Computed values

Q: What does r²SCAN give for θ-CuAl2(001) (Al-terminated)/WC-type TaN(0001) (Ta-terminated) CSL interface with Co in place of Cu (most stable site, one solute atom per 1.08 nm², matched at 3:15 surface cells, rotated by 15°, TaN strained by 0.1% and -3.7%) (remark: an idealized interface, with no sites tried inside the TaN)?
A: The smallest Co-Al spacing around the Co solute is 2.34 Å, the smallest Co-Cu spacing around the Co solute is 2.38 Å and the Voronoi atomic volume of segregated Co is 11.7 Å³.